Within r2SCAN meta-GGA, V2SnC in R-3m is found to have an electrons per atom (filled shells, C 2p) of 3.4 and a band centre from the Fermi level (filled shells, C 2p) of -4.41 eV.
Na2SrPuF8 in I-4m2 was studied in r2SCAN+U, where its electrons per atom (filled shells, Pu 6d) equals 1.1, its band centre from the valence band top (filled shells, Pu 6d) equals -3.56 eV, its electrons per atom (filled shells, Pu 5f) equals 4.6, its band centre from the valence band top (filled shells, Pu 5f) equals -1.08 eV, its electrons per atom (filled shells, F 2p) equals 5.6 and its band centre from the valence band top (filled shells, F 2p) equals -2.52 eV.
FeNi4Cu in Pmmm was studied in r2SCAN meta-GGA, where its electrons per atom (filled shells, Fe 3d) equals 6.6, its band centre from the Fermi level (filled shells, Fe 3d) equals -3.32 eV, its electrons per atom (filled shells, Ni 3d) equals 8.8, its band centre from the Fermi level (filled shells, Ni 3d) equals -2.12 eV, its electrons per atom (filled shells, Cu 3d) equals 9.7 and its band centre from the Fermi level (filled shells, Cu 3d) equals -3.18 eV.
La2Pt4Al5 in Fmmm was studied in r2SCAN meta-GGA, where its electrons per atom (filled shells, La 5d) equals 2.1, its band centre from the Fermi level (filled shells, La 5d) equals -2.62 eV, its electrons per atom (filled shells, La 4f) equals 0.2, its band centre from the Fermi level (filled shells, La 4f) equals -2.15 eV, its electrons per atom (filled shells, Pt 5d) equals 9.0 and its band centre from the Fermi level (filled shells, Pt 5d) equals -3.76 eV.
Within r2SCAN meta-GGA, Ba2Mg6PdGa in R-3m is found to have an electrons per atom (filled shells, Ga 4p) of 4.0 and a band centre from the Fermi level (filled shells, Ga 4p) of -1.93 eV.
SrAc2H8 in Immm was studied in r2SCAN meta-GGA, where its electrons per atom (filled shells, Ac 6d) equals 1.9, its band centre from the valence band top (filled shells, Ac 6d) equals -2.55 eV, its electrons per atom (filled shells, Ac 5f) equals 0.4, its band centre from the valence band top (filled shells, Ac 5f) equals -1.71 eV, its electrons per atom (filled shells, H 1s) equals 1.2 and its band centre from the valence band top (filled shells, H 1s) equals -2.28 eV.
Within r2SCAN meta-GGA, ZrMnNi in Amm2 is found to have an electrons per atom (filled shells, Zr 4d) of 3.2, a band centre from the Fermi level (filled shells, Zr 4d) of -2.13 eV, an electrons per atom (filled shells, Mn 3d) of 5.7, a band centre from the Fermi level (filled shells, Mn 3d) of -2.47 eV, an electrons per atom (filled shells, Ni 3d) of 8.8 and a band centre from the Fermi level (filled shells, Ni 3d) of -2.32 eV.
CaRu2Zn2B in P4/mmm was studied in r2SCAN meta-GGA, where its electrons per atom (filled shells, Ru 4d) equals 7.7, its band centre from the Fermi level (filled shells, Ru 4d) equals -2.12 eV, its electrons per atom (filled shells, Zn 3d) equals 10, its band centre from the Fermi level (filled shells, Zn 3d) equals -6.99 eV, its electrons per atom (filled shells, B 2p) equals 2.5 and its band centre from the Fermi level (filled shells, B 2p) equals -3.21 eV.